r²SCAN run on Pb1 Te2 (100) (#140), thickness t = 3.4 Å finished: work function φ = 4.9 eV
GGA-PBEsol run on Al2 Ge2 Sr1 (#69) finished: density of states N(E) averaged over approximately EF ± 0.4 eV = 0.248 states/eV per atom
GGA-PBEsol run on Au1 Ti1 (#123) finished: density of states N(E) averaged over approximately EF ± 0.4 eV = 1.200 states/eV per atom
r²SCAN run on Pt1 S1 Se1, 2D sheet (remark: doubtful) finished: ionization potential = 6.6 eV
PET-MAD-S 1.6+D3(BJ) (machine-learned potential) run on ordered Cd0.4Zn0.6Se (100) (#119), thickness t = 8.2 Å finished: surface formation energy = 0.5 J/m2
MACE-MPA-0 (machine-learned potential) run on Al1 C2 O1 Ti4 (#38) finished: atomic volume = 12 Å^3/atom
GGA-PBEsol run on L12 TiCo3 finished: density of states N(E) averaged over approximately EF ± 0.4 eV = 1.244 states/eV per atom, spin polarization near EF = -42.81 %, highest spin magnetic moment among all atomic sites = 0.947 Bohr magnetons
PET-MAD-S 1.6 (machine-learned potential) run on Ag8 Al1 (001) (#139), thickness t = 6.1 Å finished: surface formation energy = 1.1 J/m2